DFT results

When CaSiO2(OH)2 (suolunite, Fdd2) is measured, the density is 2.683 g/cm³. According to r2SCAN+rVV10, CaSiO2(OH)2 [Fdd2] has a calculated density of 2.90 g/cm^3, an E_hull (compound itself excluded from the hull) of 7 meV per atom and an E_coh of 5.36 eV/atom.

At the r2SCAN meta-GGA level, Rb2Co3Pd14 [R-3m] shows a calculated density of 9.47 g/cm^3, an E_hull (compound itself excluded from the hull) of 98 meV per atom, an E_coh of 3.77 eV/atom and a N(E_F) of 0.65 per eV per atom.

According to r2SCAN+D4, monoclinic tetraphosphorus hexasulfide [P2₁/m] has a calculated density of 2.20 g/cm^3 and an E_hull (compound itself excluded from the hull) of 13 meV per atom.

At the r2SCAN meta-GGA level, tetragonal AlKTe₂ [I4̄m2] shows a calculated density of 4.01 g/cm^3, an E_hull (compound itself excluded from the hull) of 63 meV per atom and an E_coh of 3.15 eV/atom.

As measured, BaGeF6 (R-3m) has a density of 4.56 g/cm³. According to r2SCAN meta-GGA, BaGeF6 [P42/mcm] has a calculated density of 4.45 g/cm^3 and an E_coh of 4.72 eV/atom.

At the r2SCAN meta-GGA level, YPd2O4 [I41/a] shows a calculated density of 7.35 g/cm^3, an E_coh of 5.19 eV/atom and a N(E_F) of 0.343 per eV per atom.

At the DFT (PBE) level, cubic ZnCo₃ [Pm3̄m] shows a calculated density of 8.69 g/cm^3, an E_coh of 3.97 eV/atom and a N(E_F) of 1.69 per eV per atom.

As measured, GaMn3 (I4/mmm) has a density of 7184 kg/m³ (tetragonal, 300 K, from X-ray cell). At the r2SCAN meta-GGA level, D022-GaMn₃ [I4/mmm] shows a calculated density of 7.31 g/cm^3, an E_hull (compound itself excluded from the hull) of -55 meV per atom, an E_coh of 3.30 eV/atom and a N(E_F) of 0.52 per eV per atom.

When CuS (P63/mmc) is measured, the density is 4.68 g/cm³ and the cohesive energy is 668 kJ/mol (heats of formation). At the DFT (PBE) level, orthorhombic copper(II) sulphide [Pmmn] shows a calculated density of 4.26 g/cm^3, an E_hull (compound itself excluded from the hull) of 251 meV per atom, an E_coh of 3.24 eV/atom and a N(E_F) of 0.69 per eV per atom.

In experiments on MnO2 (phase not stated), the density is 5.03 g/cm³ (given as specific gravity). At the r2SCAN+U level, monoclinic manganese(IV) oxide [C2/m] shows a calculated density of 3.93 g/cm^3 and an E_hull (compound itself excluded from the hull) of 19 meV per atom.

According to r2SCAN meta-GGA, rhombohedral Ba₃GeWO₈ [R3m] has a calculated density of 6.16 g/cm^3, an E_hull (compound itself excluded from the hull) of 28 meV per atom and an E_coh of 5.89 eV/atom.

According to r2SCAN meta-GGA, cubic TlPt₃ [Pm3̄m] has a calculated density of 19.55 g/cm^3, an E_hull (compound itself excluded from the hull) of 47 meV per atom, an E_coh of 4.83 eV/atom and a N(E_F) of 0.86 per eV per atom.

At the r2SCAN meta-GGA level, ScMnGa5 [P4/mmm] shows a calculated density of 6.34 g/cm^3, an E_coh of 3.42 eV/atom and a N(E_F) of 0.35 per eV per atom.

At the r2SCAN meta-GGA level, orthorhombic Rh₃P [Pnma] shows a calculated density of 10.47 g/cm^3, an E_hull (compound itself excluded from the hull) of 142 meV per atom, an E_coh of 5.42 eV/atom and a N(E_F) of 0.91 per eV per atom.

At the DFT (PBE) level, monoclinic K₅IO₆ [Cm] shows a calculated density of 3.20 g/cm^3, an E_hull (compound itself excluded from the hull) of -109 meV per atom and an E_coh of 3.24 eV/atom.

Experimentally, BaF2 (Fm-3m) has a cohesive energy of 1533 kJ/mol (atomization energy of the solid, per formula unit). Experimentally, BaF2 (fluorite, Fm-3m) has a density of 4.83 g/cm³. According to r2SCAN meta-GGA, hexagonal barium difluoride [P6̄2m] has a calculated density of 5.47 g/cm^3 and an E_coh of 5.42 eV/atom.

At the r2SCAN meta-GGA level, rhombohedral NbScRa₂O₆ [R3̄m] shows a calculated density of 7.41 g/cm^3, an E_hull (compound itself excluded from the hull) of 62 meV per atom and an E_coh of 6.31 eV/atom.

According to r2SCAN meta-GGA, orthorhombic NbNiTe₂ [Pmna] has a calculated density of 7.09 g/cm^3, an E_hull (compound itself excluded from the hull) of -33 meV per atom, an E_coh of 4.40 eV/atom and a N(E_F) of 0.52 per eV per atom.

As measured, RbCl (Fm-3m) has a density of 2.797 g/cm³ (cubic, single crystal, 300 K) and a cohesive energy of 3.35 eV per atom (from formation heats). At the r2SCAN+rVV10 level, rock-salt rubidium chloride shows a calculated density of 2.86 g/cm^3, an E_hull (compound itself excluded from the hull) of -352 meV per atom and an E_coh of 3.35 eV/atom.

According to HSE06 hybrid DFT, trigonal Li₄Si [P3̄m1] has a calculated density of 0.98 g/cm^3.

According to r2SCAN+U, Na23Tb3Mn10O36 [P1] has a calculated density of 4.55 g/cm^3 and an E_hull (compound itself excluded from the hull) of 50 meV per atom.

When ScB2 (AlB2 type, P6/mmm) is measured, the density is 3.642 g/cm³. At the r2SCAN meta-GGA level, cubic scandium diboride [Fd3̄m] shows a calculated density of 3.87 g/cm^3, an E_hull (compound itself excluded from the hull) of 962 meV per atom, an E_coh of 5.41 eV/atom and a N(E_F) of 0.27 per eV per atom.

At the DFT (PBE) level, orthorhombic AlCuTi [Cmcm] shows a calculated density of 5.21 g/cm^3, an E_hull (compound itself excluded from the hull) of 15 meV per atom, an E_coh of 4.41 eV/atom and a N(E_F) of 0.66 per eV per atom.

According to r2SCAN+rVV10, TiFeAs [P4/nmm] (no spin) has a calculated density of 7.26 g/cm^3, an E_coh of 4.86 eV/atom and a N(E_F) of 0.92 per eV per atom.